Calculated properties

r2SCAN gives the (2 1 1) surface of cubic ZrO<sub>2</sub> (Fm-3m, No. 225) (a half layer of ZrO<sub>2</sub> termination above ZrO<sub>2</sub>) an outer atoms move out from slab middle (Zr) of -0.28 Å and an outer atoms move out from slab middle (O) of 0.14 Å. r2SCAN+rVV10 gives the (0 1 0) surface of CdBeTe<sub>2</sub> (Pmc2<sub>1</sub>, No. 26) (Cd termination above Te, from the bulk band edges) an electron affinity of 3.24 eV. r2SCAN+rVV10 gives the (1 1 1) surface of SrSbSe<sub>2</sub>F (P4/nmm, No. 129) (Sr termination above Se) a surface energy of 0.48 J/m2. r2SCAN with HSE06 band edges gives the mercury vacancy (V<sub>Hg</sub>) in CuHg<sub>2</sub>InS<sub>4</sub> (Pmn2<sub>1</sub>, No. 31) (defect formation energy minimized over growth conditions) a formation energy with Fermi level at valence band top (charge +2) of 1.90 eV, a formation energy with Fermi level at valence band top (charge 0) of 1.80 eV and a formation energy with Fermi level at valence band top (charge -2) of 2.29 eV. HSE06 predicts that Ni migration by the interstitial mechanism in SrTiO3 (I4/mcm) (tetragonal, charge +2) (remark: At the highest saddle the closed shell isn't the lowest electronic state; If the spin changes on the way, to 2 unpaired electrons, the barrier in r2SCAN could be as low as 1.77 eV; If the spin changes on the way, to 2 unpaired electrons, the barrier in HSE06 could be as low as 1.78 eV) has a migration barrier (in all three dimensions) of 2.85 eV. r2SCAN predicts that the (0 1 0) surface of VRh<sub>2</sub>Zn (Pmmm, No. 47) (a half layer of Rh termination above Zn) has a work function of 3.83 eV. r2SCAN predicts that the (10-12) surface of MgGa<sub>2</sub> (P6<sub>3</sub>/mmc, No. 194) (Ga termination above Ga and 2 Mg) has a tensile surface stress averaged over directions of 0.9 N/m. r2SCAN+rVV10 gives Ta<sub>2</sub>PdSe<sub>5</sub> (Cmcm, No. 63) a layer spacing in the crystal of 6.55 Å and a shortest contact between layers of 3.64 Å. r2SCAN gives the neutral barium vacancy (V<sub>Ba</sub>) in Ba<sub>2</sub>ZnO<sub>3</sub> (C2/c, No. 15) (8f position, fractional coordinates 0.23, 0.21, 0.35, barium-rich environment) a defect formation energy of 7.09 eV. r2SCAN predicts that the (0 0 1) surface of V<sub>2</sub>MnRu (P4/mmm, No. 123) (a half layer of Ru termination above V) has a moment within spheres of topmost atoms (Ru) of 0.59 μB, a moment within spheres of topmost atoms (V) of 1.49 μB and a moment within spheres of topmost atoms (Mn) of 2.78 μB. r2SCAN gives the (1 0 0) surface of La<sub>6</sub>SnBi (P4/mmm, No. 123) (4 La termination above La<sub>2</sub>SnBi) a work function of 2.97 eV. r2SCAN gives the (11-21) surface of PrCuCd (P-62m, No. 189) (CuCd termination above Pr) a work function of 3.70 eV.